Simulation summary

Within HSE06-D3(BJ)//r2SCAN+rVV10 with a CCSD(T) cluster correction, the etch step (*Si)SiF3 + F(g) → *Si• + SiF4(g) (F• breaking the last Si-Si back bond) on Si(111), with one H on each top Si atom (1.15 nm² cell) (remark: not checked against measurements; its electronic state is in doubt) is found to have a reaction energy before product desorption, relative to the separated reactants of -3.95 eV and a reaction energy of the product desorption step of 0.20 eV.

Within RPBE//r2SCAN+rVV10, the etch step *RuCl3 + *Cl → RuCl4(g) (the Ru is an adatom, and takes Cl from the terrace) on RuAl(110) at a terrace Cl density of 1.0 per nm² (1.00 nm² surface cell) (remark: not checked against measurements; a structure isn't fully relaxed; its electronic state is in doubt; r2SCAN+rVV10's magnetism here may be an artefact; the open-shell product is less sure) is found to have an energy of reaction with the products at infinite separation of 3.80 eV and an E_des of the product from its lowest-energy adsorbed state found of 4.20 eV.

the splitting of surface-bound H2O2 into surface-bound OOH and one hydrogen adatom on iridium (111) precovered with methylcyclopentadienyl at an areal density of 1.9 nm⁻² (surface cell area 1.61 nm²) was studied in RPBE//rev-vdW-DF2 (remark: not checked against measurements; an adsorbed state may be short-lived), where its energy change of the surface reaction, each species adsorbed on its own equals -0.08 eV.

CH3CH2I* → C2H5* + I* on Rh(111) precovered with 1.3 hfac nm⁻² (1.57 nm² cell, hfac: hexafluoroacetylacetonate) was studied in RPBE//rev-vdW-DF2 (remark: not checked against measurements), where its energy change of the surface reaction, each species adsorbed on its own equals -0.98 eV.

the elementary step CH3OH* → CH2OH* + H* on CH2CHCH2-covered Ru(0001) with 2.9 preadsorbed CH2CHCH2 per nm² (surface cell area 1.02 nm²) was studied in optB88-vdW//rev-vdW-DF2 (remark: not checked against measurements), where its energy change of the surface reaction, each species adsorbed on its own equals -0.03 eV.

The reaction O-AlMe2* + Me2NNH2 → O-AlMe(NHNMe2)* + CH4 (co-reactant's ligand exchange; following O-H* + AlMe3 → O-AlMe2* + CH4; the grafted Al is bonded to one O and one OH of the surface) on α-cristobalite SiO2(101) with 4.9 single silanols per nm² (1.63 nm² cell) was studied in rev-vdW-DF2//r2SCAN+rVV10 (remark: not checked against measurements), where its energy of reaction ΔE_r at the most favourable site studied (reactants and products both separated) equals -1.47 eV and its ΔE (separated reactants → adsorbed products, before desorption) equals -0.98 eV.